PBE+D3(BJ) gives α-CaF<sub>2</sub> (-2% (001) biaxial strain) a hole eff. mass (directional harmonic avg.) of 1.902 m₀, a strain energy of 7.050 meV per atom and an average in-plane stress (σ<sub>xx</sub> + σ<sub>yy</sub>)/2 (tensile > 0) of -3.796 GPa.

DFT-PBEsol predicts that alpha-alane (AlH<sub>3</sub>) has a Hill-averaged shear modulus G<sub>H</sub> of 47.83 GPa, an E<sub>VRH</sub> of 101.5 GPa, an elastic tensor component C<sub>11</sub> of 88.47 GPa, an elastic tensor component C<sub>12</sub> of -8.77 GPa and an elastic tensor component C<sub>13</sub> of 19.79 GPa.

DFT-PBEsol predicts that Na<sub>4</sub>I<sub>3</sub>Cl (No. 221) has a bulk elastic modulus of 18 GPa.

MACE-MPA-0 (machine-learned potential) predicts that the tantalum niobium phosphide TaNbP<sub>2</sub> (No. 123) has an elastic tensor component C<sub>44</sub> of 43.38 GPa, a ν<sub>H</sub> of 0.290, a v<sub>L</sub> (polycrystal) of 5.611 km s⁻¹, a transverse elastic wave velocity in the polycrystal of 3.052 km s⁻¹ and a Θ<sub>D</sub> (elastic) of 410.8 K.